transition-state theory on HSE06-D3(BJ)//r2SCAN+rVV10 gives H2 adsorbed on Cu2O(100) with 5.6 bridging OH per nm² (a model of copper's native oxide), carrying the product of Ru(EtCp)2 → C14H17Ru* + H* (by C-H scission, and then H2O leaves to the gas, taking the surface's OH with it) (simulation cell cross-section 1.43 nm²) (remark: not checked against measurements; the precursor's own reaction is doubtful; the reference surface relaxed to a lower form) a log10[k_des,mol (s⁻¹)] at 150 °C of 12.7, a log10[k_des,mol (s⁻¹)] at 250 °C of 12.8, a log10[k_des,mol (s⁻¹)] at 350 °C of 12.8 and a log10[k_des,mol (s⁻¹)] at 450 °C of 12.8.